DFT results

crystal & space group & case & theory & median free path of the heat carriers [nm] & median phonon group velocity (heat-carrying modes) [km s⁻¹] & median τ$_{ph}$ (heat carriers) [ps] \\
\hline
YCuSnSe$_3$ & No. 11 & T = 300 K & r²SCAN & 17 & 1.7 & 11 \\
Ba$_2$Sc$_2$O$_5$ & No. 55 & T = 600 K & r²SCAN & 11 & 2.8 & 3.6 \\
Cu$_2$FeInSe$_4$ & No. 121 & T = 300 K & r²SCAN & 220 & 2.1 & 90 \\
IrAl$_3$ & No. 194 & T = 300 K & r²SCAN & 13 & 2.7 & 5.1 \\
AgTa$_3$O$_8$ & No. 72 & T = 300 K & r²SCAN & 3.5 & 2.3 & 1.9 \\
Mg2GeS4 & Pnma & at 600 K & r²SCAN & 17 & 3.1 & 5.1 \\
Sr$_3$ScIrO$_6$ & No. 167 & T = 600 K & r²SCAN & 11 & 3.0 & 3.4 \\
Sc$_3$AlO$_6$ & No. 36 & T = 300 K & r²SCAN & 18 & 4.2 & 3.2 \\